DFT results

When orthorhombic InPt2Zn (Cmcm) is calculated with HSE06 hybrid DFT, the calculated band gap is 0.0 eV. We ran SevenNet-0+D3(BJ) (machine-learned potential) on triclinic Zn6Se2TeS3 (P1) and found that its shear modulus (Hill average) is 20.47 GPa, its Young's modulus (Hill average) is 55.59 GPa, its highest zone-centre vibration of the computed cell is 266.6 cm⁻¹, its energy of mixing from Zn3SeTe2 and Zn3SeS2 in the Cc structure is 22.53 meV/atom, its Poisson's ratio (Hill average) is 0.358 and its longitudinal speed of sound in a polycrystal is 4.347 km/s. When Ni5PdB6 (Cm) is calculated with DFT-LDA (remark: doubtful: it includes the strain energy of another functional's geometry), the formation energy is -0.1 eV/atom. We ran DFT (PBEsol) on Mg4InGaP2N8 (Pm) (remark: doubtful) and found that its hole mass (harmonic mean over directions) is 1.619 m_e.